Simulation summary

WC predicts that HfPd9Sn2 (P4/mmm) has a density of states within about 0.4 eV of the Fermi energy of 0.251 states/eV per atom.
LDA predicts that Pd substituting for Pt (5-fold site) in LaPt2Ga (Pnma) (1 in 16) has a density of states within about 0.4 eV of the Fermi energy of 0.519 states/eV per atom.